First-principles data

With RPBE//rev-vdW-DF2, we obtain for the reaction Ir(acac)3(g) + 9 O3(g) → Ir(s) + 15 CO(g) + 21/2 H2(g) + 9 O2(g) (acac: acetylacetonate) (remark: this method missed its lab check, putting depositions too far uphill) an electronic reaction energy of -14.01 eV, a reaction free energy with each gas at 1 bar (200 °C) of -33.94 eV, a reaction free energy with each gas at 1 bar (300 °C) of -37.49 eV and a reaction free energy with each gas at 1 bar (400 °C) of -41.03 eV.

With r2SCAN+rVV10//rev-vdW-DF2, we obtain for the reaction Ti(N(CH3)2)2Cl2(g) + 6 SiH3Cl(g) → TiSi2(s) + 4 SiH2Cl2(g) + 2 CH3NCH2(g) + 6 H2(g) (remark: this method missed its lab check, putting depositions too far uphill) an electronic reaction energy of 2.72 eV, a reaction free energy with each gas at 1 bar (200 °C) of -0.46 eV, a reaction free energy with each gas at 1 bar (300 °C) of -1.02 eV and a reaction free energy with each gas at 1 bar (400 °C) of -1.59 eV.

With optB88-vdW//rev-vdW-DF2, we obtain for the reaction NiCp(NO)(g) + 4 N2O(g) → Ni(s) + 5 CO(g) + 5/2 H2(g) + 9/2 N2(g) (remark: this method missed its lab check, putting depositions too far uphill) an electronic reaction energy of -6.18 eV, a reaction free energy with each gas at 1 bar (200 °C) of -12.10 eV, a reaction free energy with each gas at 1 bar (300 °C) of -13.14 eV and a reaction free energy with each gas at 1 bar (400 °C) of -14.19 eV.